| Compound | Case | Functional | Remark | Minimum bond distance r_min(Cl–F) [Å] | Maximum Cl–F bond length [Å] | Length of the Cl-O bond to the substrate [Å] | Δz above the uppermost heavy atom of the adsorbate-free surface [Å] |
|---|---|---|---|---|---|---|---|
| silanol-terminated SiO2 (α-cristobalite, (101) face) with 4.9 single ≡Si–OH sites per nm² | Cl atom (in ClF2; bonded to 2 F, and to O of the surface) of reacted ClF3 (split into ClF2HO (with OH from the slab, with no bond to the surface) and F (on Si)), surface concentration Γ = 0.61 nm⁻² | r²SCAN+rVV10 | other products may be lower | 1.64 | 1.77 | 1.73 | 2.3 |